[HSE06] ordered PbSe₀.₅Te₀.₅ in P2/m, monoclinic, substitutional Sb impurity at the Se site (Sb(Se)) (site 2 of 2), 1 in 6: substitution energy = 1.9 eV
[r2SCAN] cobalt monosilicide (CoSi) in P2₁/c, monoclinic, substitutional Ir impurity at the Co site (Ir(Co)), 1 in 16: substitution energy = -0.1 eV
[r2SCAN] ZrTa₂Si₂ in P4/mbm, tetragonal: density of states within about 0.2 eV of the Fermi level = 0.208 states/eV per atom
[LDA] Cs₂GeF₂Cl₄ in I4/mmm, tetragonal, (100) slab, 14.0 Å film: electron affinity = 3.8 eV
[r2SCAN] MgHg₃SeTe₃ in R3m, rhombohedral, (112̄0) slab, 4.5 Å film: surface energy = 0.2 J/m²
[r2SCAN] Hf₂Ge in I4/mcm, tetragonal, substitutional Au impurity at the Hf site (Au(Hf)), 1 in 16: lattice constant a = 6.574 Å, lattice constant c = 5.313 Å, mean distance from the doped site to its 15 nearest neighbours = 3.226 Å, change in volume per atom = -0.296 %
[PBEsol] Co₂PtNiCu₄ in P3m1, trigonal, (112̄0) slab, 3.8 Å film: net magnetic moment = 0.6 μB per atom
[SCAN+rVV10] Mo3PbO8 in Immm (remark: doubtful: it includes the strain energy of another functional's geometry): formation energy = -1.9 eV per atom
[LDA] Pt₄AgCu₅ in P4/mmm, tetragonal (remark: doubtful: it includes the strain energy of another functional's geometry): formation energy = -0.1 eV per atom
[r²SCAN+SOC] Ta₅In in C2/m, monoclinic, substitutional Zr impurity at the Ta site (Zr(Ta)) (site 1 of 3), 1 in 20: density of states within about 0.4 eV of the Fermi level = 0.830 states/eV per atom
[r2SCAN] NaLi3PtO4 in Cm: mean distance from Li to its 4 nearest neighbours = 2.009 Å, mean distance from Na to its 4 nearest neighbours = 2.200 Å
[MGGAC] Ba4AgGe in C2/c, (001) surface, 9.2 Å film: density of states within about 0.2 eV of the Fermi level = 0.922 states/eV per atom
[r2SCAN] Pd2Pt6In in Imm2: volume = 16 Å³ per atom
[PBEsol] MgPdNiIn in F4̄3m, cubic: bulk modulus = 124 GPa
[PBEsol] CoAu₃Al₆ in P3m1, trigonal: formation energy = -0.4 eV per atom
[HSE06] Pd₅Se in C2/m, monoclinic, (100) slab, 7.7 Å film: theoretical band gap = 0.0 eV
[PBEsol] La₆SiP₂Se₃ in C2/m, monoclinic, neutral antisite Si on the Se sublattice (Si(Se)) (site 1 of 2), 36-atom cell, from the pure elements: formation energy = 3.1 eV
[PBEsol] W2Ga2Al7 in C2/m, (010) surface, 8.1 Å film: density of states within about 0.2 eV of the Fermi level = 0.553 states/eV per atom
[r2SCAN] Ca₂ScO₃ in Immm, orthorhombic, (001) slab, 14.8 Å film: work function = 3.4 eV
[r²SCAN+D3(BJ)-ATM] Zr₂Nb₂CN₃ in R3m, rhombohedral, (112̄0) slab, 6.4 Å film: surface energy = 3.0 J/m²
[r²SCAN+rVV10] BiGaO₃ in Pmc2₁, orthorhombic, (010) slab, 11.8 Å film: electron affinity = 3.7 eV
[BEEF-vdW] HfTi₂In in P4/mmm, tetragonal: theoretical band gap = 0.0 eV
[PBEsol] Cu9ZnGa2 in P4/mmm, neutral H interstitial, 48-atom cell, from the pure elements: formation energy = 0.4 eV
[r2SCAN] Mg₄Pd₅Bi in P4/mmm, tetragonal, (110) slab, 9.1 Å film: work function = 4.1 eV